Calculated properties

1. diffusion of the pair of substitutional Al and a vacancy on Hf sites in bulk monoclinic HfO2, q = -5 e: DFT-HSE06 (remark: the same calculation in r2SCAN missed its lab check; no finite-size charge correction) Em 3.28 eV
2. bare Al(111), ordered monolayer of the carboxylic acid C8H8O2 (R-COOH → RCOO* + ½ H2, R = benzyl), 3.63 molecules per nm², 1 per cell: rev-vdW-DF2 (remark: this kind of calculation missed its lab check) monolayer thickness d between the uppermost atoms of the uncoated substrate and of the molecules, neglecting H 6.5 Å